Task: estimate the optB88-vdW result for neutral Ge(Ir) in Ca3Ir4Ge4 (space group I-43m) (relative to the pure elements, supercell of 33 atoms) (remark: doubtful: it includes the strain energy of another functional's geometry).
Answer: formation energy 1.75 eV

Task: estimate the MACE-MPA-0 (machine-learned potential) result for a neutral Ga vacancy in Ti3Pt2Ga (space group P4/mmm) (24-atom cell, from the pure elements).
Answer: formation energy 2.60 eV

Q: What does PBEsol give for a neutral Sc-on-V antisite in ScV2Ga4 (space group I4/mmm) (28-atom cell, from the pure elements)?
A: The formation energy is 0.22 eV.

Task: estimate the HSE06 result for neutral Hf(i) in HfAs (space group R3m) (28-atom simulation cell, Hf-rich chemical potentials) (remark: doubtful: it includes the strain energy of another functional's geometry).
Answer: formation energy 4.31 eV

Task: estimate the optB88-vdW result for a neutral Nb interstitial in Hf2Zr2NbS10 (space group P-3m1) (45-atom cell, from the pure elements) (remark: doubtful: it includes the strain energy of another functional's geometry).
Answer: formation energy 0.34 eV

Task: estimate the PET-MAD-S 1.6 (machine-learned potential) result for neutral V(Hf) (site 4 of 4) in Hf3TiC2N2 (space group C2/m) (relative to the pure elements, supercell of 48 atoms).
Answer: formation energy 1.45 eV

Task: estimate the r²SCAN result for neutral V(F) (site 1 of 3) in a sheet of Ge2SnF8 (relative to the pure elements, supercell of 33 atoms).
Answer: formation energy 4.33 eV

Q: What does PBEsol give for neutral V(Te) (site 1 of 2) in La4IrPdTe2 (space group P2/m) (relative to the pure elements, supercell of 32 atoms)?
A: The formation energy is 3.35 eV.

Task: estimate the PBEsol result for a neutral Mg vacancy (site 2 of 3) in Mg5Pd (space group P4/mmm) (24-atom cell, Pd-rich).
Answer: formation energy 1.38 eV

Task: estimate the MACE-MPA-0 (machine-learned potential) result for neutral Ag(Si) in SrAg2Si2 (space group I4/mmm) (relative to the pure elements, supercell of 25 atoms).
Answer: formation energy 0.60 eV

Q: What does r²SCAN+rVV10 give for neutral V(N) (next to 4 Cr, 1 Mo and 1 Ta) in TaMo2CrN2 (space group P4mm) (relative to the pure elements, supercell of 24 atoms) (remark: doubtful)?
A: The formation energy is 2.69 eV.

Q: What does r²SCAN give for a neutral O vacancy in LaCoO3 (space group R-3c) (40-atom cell, from the pure elements) (remark: doubtful: the cells may be in different spin or electronic states, so their differences needn't come from the stated change)?
A: The formation energy is 3.78 eV.

Q: What does PBEsol+D3(BJ) give for neutral H(i) in Ga4Al2PAs5 (space group P1) (relative to the pure elements, supercell of 24 atoms) (remark: doubtful: it includes the strain energy of another functional's geometry)?
A: The formation energy is 1.52 eV.

Task: estimate the LDA result for a neutral Zn-on-Ni antisite in ZnNi2Se4 (space group I41/amd) (28-atom cell, from the pure elements) (remark: doubtful: it includes the strain energy of another functional's geometry).
Answer: formation energy -0.38 eV

Q: What does r²SCAN give for neutral V(Ti) in Ti6N (space group P-31m) (28-atom simulation cell, N-rich chemical potentials)?
A: The formation energy is 2.53 eV.

Task: estimate the rev-vdW-DF2 result for a neutral Cu interstitial in CuHgInTe3 (space group Cm) (36-atom cell, from the pure elements) (remark: doubtful: it includes the strain energy of another functional's geometry).
Answer: formation energy 1.20 eV

Task: estimate the PBEsol result for neutral B(i) in ScPd14Zn (space group P4/mmm) (relative to the pure elements, supercell of 32 atoms).
Answer: formation energy -1.01 eV

Q: What does r²SCAN give for neutral Ag(i) in AuAg5Te8 (space group I-4) (relative to the pure elements, supercell of 28 atoms)?
A: The formation energy is 0.25 eV.

Task: estimate the OFR2 result for neutral V(Hg) in CdHg2S3 (space group C2) (relative to the pure elements, supercell of 24 atoms) (remark: doubtful: it includes the strain energy of another functional's geometry).
Answer: formation energy 1.91 eV

Q: What does r²SCAN give for a neutral Se interstitial in In3SbSe2 (space group I4/mmm) (30-atom cell, from the pure elements) (remark: doubtful)?
A: The formation energy is 1.54 eV.

Task: estimate the PBEsol result for neutral Pd(As) in Pd2CuAs (space group Fm-3m) (relative to the pure elements, supercell of 32 atoms) (remark: doubtful).
Answer: formation energy 0.16 eV

Q: What does optPBE-vdW give for neutral Ga(Sb) in Ba6GaSb2 (space group P31m) (relative to the pure elements, supercell of 27 atoms) (remark: doubtful: it includes the strain energy of another functional's geometry)?
A: The formation energy is 1.64 eV.

Q: What does r²SCAN+rVV10 give for neutral V(K) in K2PdF6 (space group P-3m1) (relative to the pure elements, supercell of 27 atoms)?
A: The formation energy is 7.07 eV.

Q: What does r²SCAN+rVV10 give for neutral Ti(Sc) in ScTiMn4 (space group F-43m) (relative to the pure elements, supercell of 24 atoms) (remark: doubtful)?
A: The formation energy is -0.57 eV.

Q: What does PBEsol give for neutral V(Ti) (site 2 of 2) in HfTi4C5 (space group I4/mmm) (relative to the pure elements, supercell of 50 atoms) (remark: doubtful: the cell's symmetry or starting geometry may have kept it from a lower structure)?
A: The formation energy is 9.29 eV.

Q: What does PBEsol give for a neutral Zn vacancy (site 2 of 3) in ZnO (space group R3m) (24-atom cell, O-rich)?
A: The formation energy is 2.56 eV.

Q: What does PBEsol give for neutral N(i) in MnIr3 (space group I4/mmm) (32-atom simulation cell, Ir-rich chemical potentials)?
A: The formation energy is 2.15 eV.

Task: estimate the BLYP result for neutral N(i) in Zr3IrRh2Zn3 (space group P31m) (relative to the pure elements, supercell of 27 atoms) (remark: doubtful: it includes the strain energy of another functional's geometry).
Answer: formation energy -0.91 eV

Task: estimate the r²SCAN result for neutral Ga(B) (site 1 of 5) in Ga2B5P6Sb (space group R3m) (relative to the pure elements, supercell of 42 atoms).
Answer: formation energy -0.30 eV

Q: What does r²SCAN+SOC give for a neutral Ga-on-V antisite (site 2 of 2) in V3GaN (space group Cmcm) (30-atom cell, from the pure elements)?
A: The formation energy is 2.21 eV.

Q: What does PET-OMat-S (machine-learned potential) give for neutral V(K) (14-fold site) in K5PtAuO2 (space group P4/mmm) (relative to the pure elements, supercell of 36 atoms)?
A: The formation energy is 0.84 eV.

Task: estimate the r²SCAN result for neutral P(Nb) in NbRhP (space group Pnma) (relative to the pure elements, supercell of 24 atoms).
Answer: formation energy 2.32 eV